[B3LYP] AgNi2AsO6 (R3), Pb substituting for Ag, 1 in 4 (remark: doubtful: the cell isn't fully relaxed): calculated widest band gap in the vicinity of the Fermi level = 0.775 eV, calculated energy separation between the highest filled and lowest empty states = 0.000 eV, total spin magnetic moment of the cell = 11 Bohr magnetons, maximum site-projected spin moment = 1.718 Bohr magnetons
[GGA-PBEsol] orthorhombic AlCuSSe (I212121), substitutional Cl impurity at the S site (ClS), 1/8 substitution: calculated widest band gap in the vicinity of the Fermi level = 1.234 eV, calculated energy separation between the highest filled and lowest empty states = 0.000 eV